Simulation summary

| crystal | symmetry | case | theory | remark | formation energy [eV] |
|---|---|---|---|---|---|
| FeRbSe<sub>2</sub> | C2/c, #15 | neutral selenium vacancy (V<sub>Se</sub>), 32-atom supercell, referenced to the pure elements | r²SCAN | - | 2.01 |
| HfCr<sub>2</sub>CaO<sub>6</sub> | R3, #146 | neutral calcium vacancy (V<sub>Ca</sub>), 40-atom supercell, referenced to the pure elements | PBEsol | doubtful | 6.13 |
| Cr<sub>3</sub>V<sub>2</sub> | I4/mmm, #139 | neutral vanadium on the chromium site (14-fold site), 25-atom cell, V-rich growth conditions | AM05 | doubtful: it includes the strain energy of another functional's geometry | -0.12 |
| As2Te5 | C2/m | neutral Te vacancy (2-fold site), 35-atom cell, As-rich | r2SCAN+D3(BJ) | - | 0.79 |